crystal, system, method, remark, "log10 of the rate constant in cm³ molecule⁻¹ s⁻¹ (100 °C, high-pressure limit)", "log10 of the rate constant in cm³ molecule⁻¹ s⁻¹ (200 °C, high-pressure limit)", "log10 of the rate constant in cm³ molecule⁻¹ s⁻¹ (300 °C, high-pressure limit)", "log10 of the rate constant in cm³ molecule⁻¹ s⁻¹ (400 °C, high-pressure limit)"
the gas-phase reaction Ru(chd)(CO)2 + Si(OH)2(OSiH3)2 → RuH(OSi(OH)(OSiH3)2)(chd)(CO)2, "second reactant: a molecular model of a geminal silanol; surface modeled: silica; chd: 1,3-cyclohexadiene", transition-state theory with Eckart tunneling on r2SCAN-D4//ωB97X-D3(BJ), not checked against measurements, -25.2, -23.6, -22.5, -21.7
gas-phase reaction WF6 + HOSiH2OSiH2OH → W(OSiH2OSiH2OH)F5 + HF, path: proton relay through the neighboring OH; second reactant: a molecular model of a pair of neighbouring silanols; surface modeled: silica, transition-state theory with Eckart tunneling on ωB97M-V//ωB97X-D3(BJ), not checked against measurements; the direct proton transfer may be lower, -24.1, -22.6, -21.6, -20.9
gas-phase conversion of AlCl3 to Al(SiH3)Cl2 via silylation by Si2H6 with release of SiH3Cl, -, transition-state theory with Eckart tunneling on PW6B95-D3(BJ)//ωB97X-D3(BJ), "not checked against measurements; part of the path wasn't followed, so the barrier may be higher", -29.1, -25.9, -23.8, -22.4
ligand-exchange pathway from SiCl(CH3)3 + AlH3 to SiH(CH3)3 + AlH2Cl in the gas phase, -, transition-state theory with Eckart tunneling on PW6B95-D3(BJ)//ωB97X-D3(BJ), not checked against measurements, -14.4, -14.3, -14.1, -14.1
ligand-exchange pathway from ReF6 + Al(CH3)3 to Re(CH3)F5 + Al(CH3)2F in the gas phase, -, transition-state theory with Eckart tunneling on ωB97M-V//ωB97X-D3(BJ), not checked against measurements; strong spin-orbit coupling is left out, -18.5, -17.7, -17.2, -16.8
gas-phase ligand exchange MoO2(acac)2 + Si2H6 → MoH(O)2(acac) + CH3C(O)CHC(CH3)OSiH2SiH3, acac: acetylacetonate, transition-state theory with Eckart tunneling on PW6B95-D3(BJ)//ωB97X-D3(BJ), "not checked against measurements; part of the path wasn't followed, so the barrier may be higher", -32.5, -28.8, -26.4, -24.7
gas-phase reaction HF + Si(OH)3(Si(OH)3) → SiH(OH)3 + SiF(OH)3, "second reactant: a molecular model of an oxygen vacancy, which is an Si-Si bond; surface modeled: silica", transition-state theory with Eckart tunneling on PBE0-D3(BJ)//ωB97X-D3(BJ), not checked against measurements, -27.3, -24.4, -22.5, -21.2
gas-phase ligand exchange Al(CH3CH(CH3)O)(CH3)2 + Si2H6 → AlH(CH3)2 + CH3CH(CH3)OSiH2SiH3, -, transition-state theory with Eckart tunneling on r2SCAN-D4//ωB97X-D3(BJ), "not checked against measurements; overstated, as the saddle lies below the reactants", -18.5, -16.7, -16.1, -16.0
ligand-exchange pathway from MoF5 + BH3 to MoHF4 + BH2F in the gas phase, -, transition-state theory with Eckart tunneling on PW6B95-D3(BJ)//ωB97X-D3(BJ), "not checked against measurements; in ωB97M-V at 300 °C it's limited by collisions, so only an upper bound; overstated, as the saddle lies below the reactants", -9.2, -9.2, -9.1, -9.1
gas-phase reaction WCl5 + Si(OH)(CH3)(OSiH3)2 → W(OSi(CH3)(OSiH3)2)Cl4 + HCl, second reactant: a molecular model of a silanol beside a methyl; surface modeled: a low-k organosilicate, transition-state theory with Eckart tunneling on ωB97M-V//ωB97X-D3(BJ), "not checked against measurements; overstated, as the saddle lies below the reactants; strong spin-orbit coupling is left out", -14.0, -14.6, -14.9, -15.1
ligand-exchange pathway from CuCl + SiH(CH3)3 to CuH + SiCl(CH3)3 in the gas phase, -, transition-state theory with Eckart tunneling on PW6B95-D3(BJ)//ωB97X-D3(BJ), "not checked against measurements; overstated, as the saddle lies below the reactants; the pair may be trapped as a complex", -13.2, -13.3, -13.3, -13.2
gas-phase reaction of PtCl2(CO) with CH3CH2I giving the oxidative-addition product Pt(C2H5)Cl2I(CO), -, transition-state theory with Eckart tunneling on r2SCAN-D4//ωB97X-D3(BJ), the same calculation in ωB97M-V missed its lab check on rates; may be far slower at low pressure; the pair may be trapped as a complex; backside and radical paths weren't searched, -14.9, -14.9, -14.9, -14.8
the gas-phase ligand exchange BCl3 + SiH(CH3)3 → BHCl2 + SiCl(CH3)3, -, transition-state theory with Eckart tunneling on PW6B95-D3(BJ)//ωB97X-D3(BJ), not checked against measurements, -22.4, -20.7, -19.5, -18.7
homogeneous gas-phase protolytic reaction between SiF4 and HCOOH producing SiF3OCHO and HF, -, transition-state theory with Eckart tunneling on PBE0-D3(BJ)//ωB97X-D3(BJ), the same calculation in ωB97M-V missed its lab check on rates, -20.7, -19.3, -18.4, -17.8
formation of CH3SiH2SiH3 from SiH3CH3 and SiH2 via gas-phase insertion, -, transition-state theory with Eckart tunneling on r2SCAN-D4//ωB97X-D3(BJ), "the same calculation in ωB97M-V missed its lab check on rates; in ωB97M-V at 300 °C it's limited by collisions, so only an upper bound; overstated, as the saddle lies below the reactants; may be far slower at low pressure", -9.3, -9.2, -9.2, -9.2
gas-phase reaction HfCl4 + cyclo[OSiH2OSiH2OSiH2] → Hf(OSiH2OSiH2OSiH2Cl)Cl3, second reactant: a molecular model of a siloxane ring of three Si; surface modeled: silica, transition-state theory with Eckart tunneling on r2SCAN-D4//ωB97X-D3(BJ), not checked against measurements, -21.3, -19.8, -18.8, -18.0
gas-phase CH3OH activation by Ir(acac)(CO)2 via oxidative addition to form IrH(CH3O)(acac)(CO)2, acac: acetylacetonate, transition-state theory with Eckart tunneling on ωB97M-V//ωB97X-D3(BJ), this method missed its lab check on rates; may be far slower at low pressure, -37.7, -32.9, -29.6, -27.3
the gas-phase reaction CH3CH2SH + SiF(OSiH3)3 → HF + Si(OSiH3)3(SCH2CH3), second reactant: a molecular model of a fluoride; surface modeled: silica, transition-state theory with Eckart tunneling on PW6B95-D3(BJ)//ωB97X-D3(BJ), not checked against measurements, -38.1, -33.5, -30.5, -28.3
homogeneous gas-phase protolytic reaction between AlF3 and HCl producing AlClF2 and HF, -, transition-state theory with Eckart tunneling on ωB97M-V//ωB97X-D3(BJ), "this method missed its lab check on rates; in ωB97M-V at 300 °C it's limited by the products' separation, so only an upper bound; overstated, as the saddle lies below the reactants", -12.2, -11.5, -11.2, -11.2
gas-phase reaction WF6 + SiF(OH)(OSiH3)2 → W(OSiF(OSiH3)2)F5 + HF, second reactant: a molecular model of a silanol beside a fluoride; surface modeled: silica, transition-state theory with Eckart tunneling on PW6B95-D3(BJ)//ωB97X-D3(BJ), not checked against measurements, -23.9, -22.3, -21.2, -20.5
gas-phase conversion of TiF4 to Ti(SiH3)F3 via silylation by SiH4 with release of HF, -, transition-state theory with Eckart tunneling on CCSD(T)//ωB97X-D3(BJ), "not checked against measurements; its basis overbinds saddles with such heavy atoms, so the barrier is probably too low", -41.9, -35.6, -31.5, -28.5
ligand-exchange pathway from SiCl(CH3)3 + AlH3 to SiHCl(CH3)2 + AlH2(CH3) in the gas phase, -, transition-state theory with Eckart tunneling on PW6B95-D3(BJ)//ωB97X-D3(BJ), not checked against measurements, -25.8, -23.3, -21.6, -20.5
gas-phase reaction MoOCl4 + cyclo[OSiH2OSiH2] → MoO(OSiH2OSiH2Cl)Cl3, second reactant: a molecular model of a siloxane ring of two Si; surface modeled: silica, transition-state theory with Eckart tunneling on CCSD(T)//ωB97X-D3(BJ), "not checked against measurements; overstated, as the saddle lies below the reactants; its basis overbinds saddles with such heavy atoms, so the barrier is probably too low", -11.5, -12.2, -12.5, -12.8
the gas-phase reaction Ru(dmbd)(CO)2 + C6H5OH → RuH(OC6H5)(dmbd)(CO)2, "second reactant: a molecular model of a phenolic hydroxyl; surface modeled: an oxidised carbon mask, or a resist; dmbd: 2,3-dimethylbutadiene", transition-state theory with Eckart tunneling on PW6B95-D3(BJ)//ωB97X-D3(BJ), "not checked against measurements; part of the path wasn't followed, so the barrier may be higher", -27.5, -25.2, -23.7, -22.5
gas-phase protolytic ligand exchange between WF6 and (CH3)2NNH2 forming W(CH3N(CH3)NH)F5 and HF, -, transition-state theory with Eckart tunneling on ωB97M-V//ωB97X-D3(BJ), this method missed its lab check on rates, -24.9, -22.9, -21.6, -20.6
ligand-exchange pathway from NbI5 + Si2H6 to NbHI4 + SiH3SiH2I in the gas phase, -, transition-state theory with Eckart tunneling on ωB97M-V//ωB97X-D3(BJ), not checked against measurements, -22.3, -20.8, -19.7, -19.0
the gas-phase protolysis Ru(EtCp)2 + HCl → Ru(EtCp)Cl + EtCpH, EtCpH: 1-ethylcyclopentadiene, transition-state theory with Eckart tunneling on r2SCAN-D4//ωB97X-D3(BJ), the same calculation in ωB97M-V missed its lab check on rates, -30.9, -26.1, -23.8, -22.2
gas-phase oxidative addition Mo(CH2CHCH2)Cp(CO) + HCl → MoH(CH2CHCH2)CpCl(CO), -, transition-state theory with Eckart tunneling on PW6B95-D3(BJ)//ωB97X-D3(BJ), "the same calculation in ωB97M-V missed its lab check on rates; part of the path wasn't followed, so the barrier may be higher; overstated, as the saddle lies below the reactants; may be far slower at low pressure", -9.4, -9.4, -9.5, -9.8
gas-phase ligand exchange Ti(N(CH3)2)3Cp + BH3 → TiH(N(CH3)2)2Cp + BH2N(CH3)2, -, transition-state theory with Eckart tunneling on r2SCAN-D4//ωB97X-D3(BJ), "not checked against measurements; in ωB97M-V at 300 °C it's limited by collisions, so only an upper bound; overstated, as the saddle lies below the reactants", -9.2, -9.2, -9.1, -9.1
gas-phase reaction Si(OCH3)3(CH2CH2CH3) + Si(OH)(CH3)(OSiH3)2 → Si(CH3)(OSiH3)2(OSi(OCH3)2(CH2CH2CH3)) + CH3OH, second reactant: a molecular model of a silanol beside a methyl; surface modeled: a low-k organosilicate, transition-state theory with Eckart tunneling on PBE0-D3(BJ)//ωB97X-D3(BJ), not checked against measurements, -26.2, -24.6, -23.5, -22.7
formation of Ti(N(CH3)2)Cl3 and SiH3Cl from TiCl4 and SiH3N(CH3)2 by gas-phase ligand exchange, -, transition-state theory with Eckart tunneling on CCSD(T)//ωB97X-D3(BJ), "not checked against measurements; its basis overbinds saddles with such heavy atoms, so the barrier is probably too low", -20.8, -19.7, -19.0, -18.4
the gas-phase addition WOF4 + HCl → W(OH)ClF4, -, transition-state theory with Eckart tunneling on ωB97M-V//ωB97X-D3(BJ), not checked against measurements; may be far slower at low pressure, -24.9, -22.5, -20.8, -19.6